DFT results

Crystal & Case & Method & Remark & Initial-state gallium 1s core-electron binding energy minus its mean value in the film without defects [eV] & Ga 1s BE shift (initial state only, same atom, defective minus pristine) [eV] \\
\hline
am-InGaZnO$_{4}$ & Ga atom (bonded to 4 O; 3.69 Å from the defect) at interstitial H (charge -1; as H on metal; nearest metals Zn at 1.7 Å, Zn at 1.7 Å, Zn at 2.6 Å, Zn at 2.8 Å and Zn at 3.3 Å) & r²SCAN & not checked against measurements; a learned potential made the glass; usually not the lowest form at this charge; includes a lasting rearrangement of the glass; without the cell's charged background, about 0.2 eV higher per unit of positive charge; with the core hole its sign may differ & -0.26 & -0.03 \\